Calculated properties

DD-RSH-CAM gives Se vacancy in MgZnSe2 (space group R3m) (site 3a at 0 0 0.13) a transition level above valence band (+2/0) of 2.31 eV, a transition level below conduction band (+2/0) of 1.26 eV, a transition level above valence band (0/-1) of 3.32 eV, a transition level below conduction band (0/-1) of 0.25 eV, a transition level above valence band (-1/-2) of 3.53 eV and a transition level below conduction band (-1/-2) of 0.04 eV. r2SCAN+rVV10 gives triclinic barium hexafluoroarsenate (Ba(AsF6)2) (space group P1) an exfoliation energy of 9.3 meV/Å², an exfoliation energy of 14 meV/atom, a layer ionisation energy of 11.25 eV and a layer electron affinity of 4.64 eV. r2SCAN+U+rVV10 predicts that monoclinic CuMnCl4 (space group P2/m) has a magnetisation of 0.36 T and a spin polarisation at Fermi level of 100 %. r2SCAN gives the (110) surface plane of tetragonal CeCr4Al8 (space group I4/mmm) (outermost layer 2 Cr, subsurface 2 Al and, on the other side, outermost layer 2 Al, subsurface 2 Al and CeCr2) a mean surface energy of 1.72 J/m² and a mean tensile surface stress averaged over directions of 1.0 N/m. r2SCAN predicts that a random alloy of Zr0.75Mg0.25 (space group P63/mmc) has a mixing energy of 38.7 meV/atom, an interaction parameter of 0.206 eV per shared site, a density of 5.38 g/cm³ and a volume above Vegard's law of -1.1 %. HSE06 predicts that the (101) surface plane of tetragonal Cs4TlSbCl12 (space group I4_1/amd) (outermost layer half a plane of Cs2Cl2, subsurface TlCl4, from the bulk band edges) has an electron affinity of 5.26 eV. r2SCAN with HSE06 band edges gives Cl on the O site in tetrabasic lead sulfate (Pb5O4(SO4)) (4e position (0.14, 0.67, 0.21), grown under conditions most conducive to this defect) (remark: further charges may be stable) a formation energy with Fermi level in mid gap of 0.39 eV. DD-RSH-CAM gives Se on the As site in monoclinic arsenic triselenide (space group P2_1/c) (Wyckoff 4e, x = 0.37, y = 0.2, z = 0.76) a transition level above valence band (+1/0) of 1.01 eV, a transition level below conduction band (+1/0) of 1.24 eV, a transition level above valence band (0/-1) of 1.14 eV and a transition level below conduction band (0/-1) of 1.11 eV. r2SCAN with HSE06 band edges predicts that Mg on Y's site in xenotime YPO4 (space group I41/amd) (in the growth that favours it most) (remark: further charges may be stable) has a formation energy with Fermi level in mid gap of -0.29 eV. r2SCAN predicts that the (100) surface plane of orthorhombic PrPtAl (space group Pnma) (outermost layer Pr, subsurface Al) has a tensile surface stress averaged over directions of 1.7 N/m. r2SCAN with HSE06 band edges gives Se on the Al site in chalcopyrite silver aluminum selenide (space group I-42d) a zero phonon line (hole capture at charge -1) of 1.22 eV, a relaxation energy (hole capture at charge -1) of 0.23 eV, a mean phonon energy (hole capture at charge -1) of 22 meV, a classical barrier to nonradiative capture (hole capture at charge -1) of 1.07 eV, an emission peak if radiative (hole capture at charge -1) of 0.99 eV and an emission width at 300 K (hole capture at charge -1) of 0.26 eV. r2SCAN+rVV10 predicts that a self-trapped hole in Rb2PtCl6 (space group Fm-3m) has a trapping energy of 0.18 eV, a level above valence band of 0.54 eV and a distortion energy of 0.36 eV. HSE06 gives the (20-1) surface of Sb2AsS2 (space group C2/m) (ending in Sb over SbAsS, from the bulk band edges) an electron affinity of 3.82 eV. r2SCAN predicts that the (010) surface plane of monoclinic Ca3Si8P14 (space group P2_1/c) (outermost layer 3 P, subsurface 3 Si, from the bulk band edges) has an electron affinity of 4.09 eV. r2SCAN+rVV10 with HSE06 band edges gives interstitial H in InS (space group R3m) (in the growth that favours it most) a formation energy with Fermi level in mid gap of 1.44 eV. r2SCAN with HSE06 band edges gives a B-site vacancy in alpha-boron suboxide (18h site at (0.16, 0.84, 0.14)) an emission width at 300 K (hole capture at charge -1) of 0.41 eV. DD-RSH-CAM gives Ag vacancy in AgCuCdSiS4 (space group I-4) a transition level above valence band (0/-1) of 0.15 eV and a transition level below conduction band (0/-1) of 2.57 eV. r2SCAN with HSE06 band edges predicts that a H interstitial defect in tetragonal MgAs4 (space group P4_12_12) has a zero phonon line (hole capture at charge -1) of 0.81 eV, a relaxation energy (hole capture at charge -1) of 0.33 eV, a mean phonon energy (hole capture at charge -1) of 48 meV, a lower bound on the Huang Rhys factor (hole capture at charge -1) of 6.8, a classical barrier to nonradiative capture (hole capture at charge -1) of 0.18 eV and an emission peak if radiative (hole capture at charge -1) of 0.48 eV. HSE06 predicts that a random substitutional alloy of Al3.5Ir0.5C3 (space group R-3m) has a theoretical band gap of 0.90 eV. r2SCAN+U gives the (100) surface plane of orthorhombic neodymium orthoferrite (outermost layer 2 O, subsurface Nd) (remark: 4f moments left out) a moment within spheres of topmost atoms (Fe) of 3.77 μB. r2SCAN with HSE06 band edges predicts that the Al self-interstitial in tetragonal tricalcium aluminate (Ca3Al2O6) (space group I4/mmm) (remark: further charges may be stable) has a transition level above valence band (+3/+2) of 3.21 eV, a transition level below conduction band (+3/+2) of 0.99 eV, a transition level above valence band (+2/+1) of 3.60 eV and a transition level below conduction band (+2/+1) of 0.61 eV. r2SCAN predicts that the selenium–titanium anti-site defect pair in orthorhombic Ti9Se2 (space group Pbam) (charge: 0) has an energy to exchange two nearby atoms of 1.81 eV. r2SCAN with HSE06 band edges predicts that an As-site vacancy in orthorhombic Ga5As3S3 (space group Pmm2) (Wyckoff 1c, x = 0.5, y = 0, z = 0.26, in the chemical potential limit that most favors the defect) (remark: further charges may be stable) has a formation energy with Fermi level at valence band top (charge -3) of 5.97 eV. r2SCAN+rVV10 with HSE06 band edges gives the Se self-interstitial in tetragonal Cu2MoSe4 (space group P-42m) a zero phonon line (electron capture at charge +1) of 0.93 eV, a relaxation energy (electron capture at charge +1) of 0.18 eV, an emission peak if radiative (electron capture at charge +1) of 0.75 eV and an emission width at 300 K (electron capture at charge +1) of 0.23 eV. DD-RSH-CAM predicts that O on Bi's site in α-Mg3Bi2 (space group P-3m1) has a transition level above valence band (+1/0) of 0.18 eV and a transition level below conduction band (+1/0) of 0.00 eV. HSE06 gives O on the Sb site in chalcopyrite MgSnSb2 a transition level above valence band (+1/0) of 0.32 eV, a transition level below conduction band (+1/0) of 0.70 eV, a transition level above valence band (0/-1) of 0.43 eV and a transition level below conduction band (0/-1) of 0.59 eV. r2SCAN with HSE06 band edges gives the S self-interstitial in hexagonal gallium(III) sulfide (at the defect's most favorable μ limit) a formation energy with Fermi level at valence band top (charge +2) of 0.60 eV, a formation energy with Fermi level at valence band top (charge +1) of 1.01 eV, a formation energy with Fermi level at valence band top (charge 0) of 1.73 eV, a formation energy with Fermi level at valence band top (charge -1) of 4.31 eV and a formation energy with Fermi level at valence band top (charge -2) of 5.79 eV. HSE06 predicts that the (10-1) surface plane of monoclinic CuTi(PO4)2 (space group P2_1/m) (outermost layer 2 O, subsurface O, from the bulk band edges) has an ionization energy of 9.04 eV. r2SCAN predicts that the (010) surface plane of monoclinic AgZn2GaSe4 (space group Pm) (outermost layer ZnGaSe2, subsurface AgZnSe2 and, on the other side, outermost layer AgZnSe2, subsurface ZnGaSe2) has a mean surface energy of 0.32 J/m² and a mean tensile surface stress averaged over directions of 0.5 N/m. HSE06 gives N on the O site next to Ti on the Zr site in baddeleyite (zirconia) (remark: the host may rearrange around N_O(+3)) a binding energy (positive if they attract) (N_O(+3) + Ti_Zr(0) → N_O–Ti_Zr(+3)) of 1.31 eV. r2SCAN gives the (100) surface plane of η-W3Fe3N (outermost layer N (out of Fe2N2), subsurface 2 Fe and, on the other side, outermost layer Fe2N (out of Fe2N2), subsurface 2 Fe) a mean surface energy of 2.92 J/m² and a mean tensile surface stress averaged over directions of 2.5 N/m. r2SCAN predicts that the (001) surface of Sr2P2O7 (space group Pnma) (ending in SrO2 over P) has a theoretical gap at face of 4.63 eV.